Q: What does r²SCAN+rVV10 give for the (100) surface of MgNiO3 (Pnma) (5.1 Å film)?
A: The electron affinity is 5.81 eV.

Q: What does HSE give for Nb2Si(101) (I4/mcm) (9.8 Å film)?
A: The density of states within about 0.2 eV of the Fermi level is 0.586 states/eV per atom.

Task: estimate the HISS result for InSbSe3(100) (Pnma) (5.0 Å film).
Answer: electron affinity 4.65 eV

Task: estimate the r²SCAN+rVV10 result for Cd substituting for In in ZrAuIn (F-43m) (1 in 8) (remark: doubtful: the moment doesn't fit the electron count, so bands are partly filled on this k-mesh).
Answer: theoretical widest gap near the Fermi level 0.474 eV and theoretical gap between filled and empty levels 0.000 eV

Task: estimate the r²SCAN result for CaMgS2O8 (P-3m1).
Answer: shear modulus (Hill average) 43.23 GPa, Young's modulus (Hill average) 110.7 GPa, elastic constant C11 176.0 GPa, elastic constant C12 78.76 GPa, elastic constant C13 42.51 GPa and elastic constant C33 111.5 GPa

Task: estimate the HSE result for Sr2AsI(11-20) (R-3m) (13.7 Å film).
Answer: electron affinity 2.15 eV

Task: estimate the r²SCAN result for Ga2AlBAs4(11-20) (R3m) (9.6 Å film).
Answer: electron affinity 4.29 eV

Q: What does GGA-PBEsol give for Ba2SrReO6 (C2/m)?
A: The density of states within about 0.4 eV of the Fermi level is 0.500 states/eV per atom.